Within r²SCAN, In4Pd4BiSb3 [P-43m] (remark: without LO-TO splitting) is found to have a highest optical phonon frequency at Γ of 161 cm⁻¹.

Within PBEsol, KNaZn₂P₂ [P4mm] (in the unit cell of RbNaZn₂P₂) (remark: without LO-TO splitting) is found to have a highest optical phonon frequency at Γ of 289 cm⁻¹.

Sr₂MnSnO₆ [I4/m] ((001) biaxial strain, ε = -1.2%) was studied in HSE06 (remark: without LO-TO splitting), where its highest optical phonon frequency at Γ equals 815 cm⁻¹.

Y₂CoRu₃P₄ [C222] ((001) biaxial strain, ε = +2%) was studied in r²SCAN (remark: without LO-TO splitting), where its highest optical phonon frequency at Γ equals 408 cm⁻¹.

Within rev-vdW-DF2, HfPdGa₂ [P4/mmm] (remark: without LO-TO splitting) is found to have a highest optical phonon frequency at Γ of 211 cm⁻¹.

Within r²SCAN, Na2InYI6 [R3] (on the lattice of Na2InBiI6) (remark: without LO-TO splitting) is found to have a highest optical phonon frequency at Γ of 160 cm⁻¹.

Within r²SCAN, titanium [P6/mmm] (uniaxially strained by +1.5% along [0001]) (remark: without LO-TO splitting) is found to have a highest optical phonon frequency at Γ of 230 cm⁻¹.

Within PBEsol, MgCd₄S₂Se₃ [R3m] (uniaxially strained by -3% along [0001]) (remark: without LO-TO splitting) is found to have a highest optical phonon frequency at Γ of 314 cm⁻¹.